formula  symmetry  system  method  result
(NiₓCo₁₋ₓ)₂GeO₄ (x = 0.25)  Fd3̄m, No. 227  random alloy  r²SCAN+U  average magnitude of the local Co spin moment (atomic spheres) 2.61 μ_B; average magnitude of the local Ni spin moment (atomic spheres) 1.70 μ_B; average magnitude of the local O spin moment (atomic spheres) 0.11 μ_B
PbₓNi₁₋ₓS (x = 0.938)  Fm3̄m, No. 225  random alloy  r²SCAN+rVV10  average magnitude of the local Ni spin moment (atomic spheres) 1.43 μ_B
SnₓMn₁₋ₓS (x = 0.938)  Pnma, No. 62  random alloy  r²SCAN+rVV10  average magnitude of the local Mn spin moment (atomic spheres) 4.19 μ_B
NiFeB  I4/mcm, No. 140  random alloy  r²SCAN  average magnitude of the local Fe spin moment (atomic spheres) 2.46 μ_B; average magnitude of the local Ni spin moment (atomic spheres) 0.30 μ_B; average magnitude of the local B spin moment (atomic spheres) 0.09 μ_B
V0.222Cr0.778Si2  P6222  random alloy  r²SCAN  average magnitude of the local Cr spin moment (atomic spheres) 0.20 μ_B; average magnitude of the local V spin moment (atomic spheres) 0.30 μ_B
Cu3Sb0.25Fe0.75S4  I-42m  random alloy  r²SCAN  average magnitude of the local Cu spin moment (atomic spheres) 0.13 μ_B; average magnitude of the local Fe spin moment (atomic spheres) 3.29 μ_B
NbₓMn₁₋ₓB₂ (x = 0.25)  P6/mmm, No. 191  random alloy  r²SCAN  average magnitude of the local Mn spin moment (atomic spheres) 3.07 μ_B
Ni₁.₅Co₁.₅V₂O₈  Cmce, No. 64  random alloy  r²SCAN+U  average magnitude of the local Co spin moment (atomic spheres) 2.58 μ_B; average magnitude of the local Ni spin moment (atomic spheres) 1.68 μ_B; average magnitude of the local V spin moment (atomic spheres) 0.07 μ_B
BaNb0.75Sn0.25O3  Pm-3m  random alloy  r²SCAN  average magnitude of the local Nb spin moment (atomic spheres) 0.11 μ_B
Sr₄Ir₀.₇₅Pd₀.₂₅O₆  R3̄c, No. 167  random alloy  r²SCAN  average magnitude of the local Ir spin moment (atomic spheres) 0.47 μ_B
Co2Fe0.75V0.25Al  Fm-3m  random alloy  r²SCAN  average magnitude of the local Co spin moment (atomic spheres) 1.26 μ_B; average magnitude of the local Fe spin moment (atomic spheres) 2.99 μ_B; average magnitude of the local V spin moment (atomic spheres) 0.28 μ_B; average magnitude of the local Al spin moment (atomic spheres) 0.07 μ_B
Bi₂Fe₀.₅Al₃.₅O₉  Pbam, No. 55  random alloy  r²SCAN+U  average magnitude of the local Fe spin moment (atomic spheres) 3.84 μ_B